First-principles data

Task: estimate the r²SCAN result for interstitial C at the asymmetric 35.4° grain boundary (1 -4 1)/(-11 -4 5) (Σ27) in fcc Ir (site ranked 47 of 148 from the most stable by a learned potential, 1.06 solute atoms per nm²) (remark: not checked against measurements).
Answer: energy change on moving the solute from its most stable site in bulk Ir to this site (negative if bound) -1.27 eV